Compound, Space group, Case, Method, Remark, Result
ScPd2Cu, I4/mmm, "(100) facet, 4.0 Å film", r2SCAN+SOC, -, mean density of states in a window of roughly ±0.2 eV centred on EF 0.583 states/eV per atom
CaY2Pd, P4/mmm, "(110) facet, 7.5 Å film", hybrid DFT (HSE06), -, mean density of states in a window of roughly ±0.2 eV centred on EF 0.713 states/eV per atom
Tb2Fe2CSi2, C2/m, -, hybrid DFT (HSE06), -, mean density of states in a window of roughly ±0.2 eV centred on EF 0.266 states/eV per atom; spin polarization P close to the Fermi level 7.15 %; maximum local spin moment 6.016 μB
La6AgGa, I4/mmm, "(100) facet, 13.3 Å film", DFT (LDA), -, mean density of states in a window of roughly ±0.2 eV centred on EF 1.096 states/eV per atom
Pd5AuIn6, P2/m, "(001) facet, 20.9 Å film", DFT-PBEsol, -, mean density of states in a window of roughly ±0.2 eV centred on EF 0.361 states/eV per atom
YbIn3, -, "film, in (111) orientation,, about 8 Å thick, with Pb for the outermost In", DFT (r2SCAN), doubtful, mean density of states in a window of roughly ±0.2 eV centred on EF 1.023 states/eV per atom
PtNi5, P4/mmm, -, r2SCAN+rVV10, -, mean density of states in a window of roughly ±0.2 eV centred on EF 1.274 states/eV per atom; spin polarization P close to the Fermi level -75.13 %; maximum local spin moment 0.810 μB
NaCl-type RuH, -, "(001) facet, 11.9 Å film", DFT (r2SCAN), -, mean density of states in a window of roughly ±0.2 eV centred on EF 0.615 states/eV per atom
Sn4SbP2, R-3m, "(10-11) facet, 10.5 Å film", TASK, -, mean density of states in a window of roughly ±0.2 eV centred on EF 0.285 states/eV per atom
La2PtGa, P21/m, "(010) surface, 13.0 Å film", DFT (LDA), -, mean density of states in a window of roughly ±0.2 eV centred on EF 1.073 states/eV per atom
SrPt2InSb, P2_1/m, -, TM, -, mean density of states in a window of roughly ±0.2 eV centred on EF 0.527 states/eV per atom
Sr2IrO3, -, "(100) film, about 7 Å thick (on the ordered crystal's own axes)", DFT-PBEsol, -, mean density of states in a window of roughly ±0.2 eV centred on EF 0.423 states/eV per atom
Zr2PdAl, P4/mmm, "(110) facet, 4.2 Å film", r2SCAN+D3(BJ), -, mean density of states in a window of roughly ±0.2 eV centred on EF 1.393 states/eV per atom
Sc6As2S, C2/m, -, DFT-PBEsol, -, mean density of states in a window of roughly ±0.2 eV centred on EF 1.014 states/eV per atom
TiMo3, Immm, -, BEEF-vdW, -, mean density of states in a window of roughly ±0.2 eV centred on EF 0.664 states/eV per atom; mean Fermi speed 5.006 10⁵ m/s
Ta3Mo4, R-3m, "(0001) facet, 6.5 Å film", HISS, -, mean density of states in a window of roughly ±0.2 eV centred on EF 0.890 states/eV per atom
V4Rh5, -, "film, in (100) orientation,, about 8 Å thick ({110} on the underlying cubic axes)", DFT-PBEsol, -, mean density of states in a window of roughly ±0.2 eV centred on EF 1.261 states/eV per atom
BaPdAlSi2, I-4m2, "(100) facet, 4.3 Å film", PBEsol+SOC, -, mean density of states in a window of roughly ±0.2 eV centred on EF 0.326 states/eV per atom
Hf2Ni2Au, P4/mbm, -, DFT-PBEsol, -, mean density of states in a window of roughly ±0.2 eV centred on EF 0.548 states/eV per atom
NbRh, P4/mmm, "(101) facet, 6.8 Å film", DFT (LDA), -, mean density of states in a window of roughly ±0.2 eV centred on EF 1.198 states/eV per atom
Ti2Cu3Si, P6_3/mmc, "(10-10) facet, 12.6 Å film", HSEsol, -, mean density of states in a window of roughly ±0.2 eV centred on EF 0.361 states/eV per atom; spin polarization P close to the Fermi level 21.27 %; maximum local spin moment 1.296 μB
TiTaMoAl, P4mm, "(110) facet, 4.6 Å film", rev-vdW-DF2, -, mean density of states in a window of roughly ±0.2 eV centred on EF 1.198 states/eV per atom
Ca2Ag, -, "film, in (10-10) orientation,, about 7 Å thick, with Sr for the outermost Ca", HSEsol, -, mean density of states in a window of roughly ±0.2 eV centred on EF 0.714 states/eV per atom
YScAs, P4/nmm, "(001) facet, 15.5 Å film", DFT (r2SCAN), -, mean density of states in a window of roughly ±0.2 eV centred on EF 0.875 states/eV per atom